1. InSnTe (R-3m): HSE06 with spin-orbit coupling HSE06 band gap including spin–orbit coupling 0.02 eV, signed inversion gap at the HSE06 level (positive if normal, negative if inverted) 0.02 eV, topological gap (HSE06) 0.00 eV
2. KTlBi2S4 (P2/m): r²SCAN+rVV10 electron band mass 0.24 m_e
3. ThIrCu (P-6m2): r²SCAN+rVV10 E_form -0.51 eV atom⁻¹
4. Na5H3O (Cm): rev-vdW-DF2 net spin moment 0.00 Bohr magnetons per atom